Calculated properties

trigonal GeSi₅C₆ (#156), under uniaxial strain of -1.5% in the [112̄0] direction by PBEsol => hole effective mass (harmonic mean over directions) 0.585 m₀, strain energy 3.538 meV atom⁻¹, σ_uniaxial (tensile > 0) -6.984 GPa
W2MoS3Se3 (Cm), +1.5% biaxial strain in the (001) plane, other dimensions held by optB88-vdW => strain energy 6.814 meV atom⁻¹, average of the two in-plane principal stresses (tension taken as positive) 3.535 GPa